DFT results

- H3O⁺-assisted Si–O bond cleavage by H3PO4 in the low-k organosilicate cluster model Si(CH3)(OH)2-OSiH3 in aqueous solution, with 3 extra water molecules treated explicitly, 1 mol L⁻¹ preassembled etchant, via an associative pathway: PBE0-D3(BJ)/SMD//B3LYP-D4 (remark: this method missed its lab check; the change with temperature is unreliable) base-10 logarithm of the per-bond Eyring rate in s⁻¹ at 80 °C and a pre-associated etchant concentration of 1 mol L⁻¹ -0.7, base-10 logarithm of the per-bond Eyring rate in s⁻¹ at 160 °C and a pre-associated etchant concentration of 1 mol L⁻¹ -0.4
- hydrolysis of the Mo–O bond in the MoO3 cluster model MoO2(OH)-OMoO2OH by H2O in aqueous solution, hydrolysis pathway, in pure water, 4 extra water molecules treated explicitly: LC-ωPBE-D3(BJ)/SMD//B3LYP-D4 (remark: this method missed its lab check; the change with temperature is unreliable; the metal has fewer neighbors than in many solids, so may react far more easily than its film; the metal may hold too few waters; ωB97M-V's barriers on metals are below measured ones; forms with a further bridge, which can be much lower, were left out) log10 of the reaction rate per bond in 1/s from the Eyring equation for pure water at 80 °C 8.0, log10 of the reaction rate per bond in 1/s from the Eyring equation for pure water at 160 °C 6.8